Computed values

pristine Ru(0001), surface Ru atom (bonded to H and 9 Ru; 0.1 Å below the adsorbate-free surface's top heavy atom) beside the adsorbed product of the step Ta(NMe2)5 → Ta(NMe2)4* + NMe2*, adsorbed at an areal density of 0.99/nm² by r2SCAN+rVV10 (remark: the product may have lower forms) -> interatomic distance between bonded Ru and H atoms 2.04 Å, d_min(Ru–Ru) 2.51 Å, longest Ru–Ru bond length 2.71 Å